Simulation summary

r²SCAN predicts that CuHg2GaSe2S2 (space group P1) has a maximum zone-centre phonon frequency ω_max of the modelled cell of 328.3 1/cm and a ΔH_mix relative to CuHg2GaSe4 (I-4) and CuHg2GaS4 (I-4) of 2.417 meV per atom.
EAM (force field) gives ZrAu4 (space group I4/m) a maximum zone-centre phonon frequency ω_max of the modelled cell of 147.0 1/cm.
r²SCAN gives KRbMg3GeP4 (space group P2) a maximum zone-centre phonon frequency ω_max of the modelled cell of 381.4 1/cm and a ΔH_mix relative to Rb2Mg3GeP4 (C222) and K2Mg3GeP4 (C222) of 0.496 meV per atom.
rVV10 predicts that PoS2 (space group P-1) has a maximum zone-centre phonon frequency ω_max of the modelled cell of 363.7 1/cm.
SevenNet-l3i5 (machine-learned potential) predicts that NbZr2Zn3 (space group P4/mmm) has a maximum zone-centre phonon frequency ω_max of the modelled cell of 219.0 1/cm.
LDA gives PbF2 (space group Fm-3m) a maximum zone-centre phonon frequency ω_max of the modelled cell of 337.3 1/cm.
SevenNet-0 (machine-learned potential) predicts that Y2CuAgSn (space group Pm) has a maximum zone-centre phonon frequency ω_max of the modelled cell of 170.8 1/cm.
r²SCAN predicts that Na2ClI (space group I-42d) has a maximum zone-centre phonon frequency ω_max of the modelled cell of 206.0 1/cm.